First-principles data

ωB97M-V//ωB97X-D3(BJ) gives the gas-phase dissociation AlH(nBu)⁺ → AlH + nBu⁺ (rearranged) (remark: not checked against measurements) a 0 K dissociation energy of 2.79 eV.
ωB97M-V//ωB97X-D3(BJ) gives the gas-phase dissociation AlMe2(NSi2H6)⁻ → AlMe2⁻ + NSi2H6 (remark: not checked against measurements) a 0 K dissociation energy of 4.24 eV.
ωB97M-V//ωB97X-D3(BJ) gives the gas-phase dissociation SiH3(iPr)⁺ → SiH3 + iPr⁺ (remark: not checked against measurements) a 0 K dissociation energy of 1.43 eV.
ωB97M-V//ωB97X-D3(BJ) gives the gas-phase dissociation CFCl2Br⁺ (in loosely held pieces) → CFClBr⁺ + Cl (remark: not checked against measurements) a 0 K dissociation energy of 0.89 eV.